DFT results

compound	case	theory	remark	d(C–H) [Å]	d(C–Si) [Å]	z − z(top heavy atom of the adsorbate-free surface) [Å]
dehydrated amorphous SiO₂ with strained, exposed Si sites and 1.4 free OH/nm²	C atom (in C3H9Si; bonded to 3 H and Si; one of 3 alike) of the adsorbed product of the step O-H* + SiMe3(NMe2) → O-SiMe3* + HNMe2, surface coverage 0.69 nm⁻²	r2SCAN+rVV10	one small patch, and a learned potential made the glass; the surface is metastable, as it has a lower form; the product may have lower forms	1.09	1.86	2.0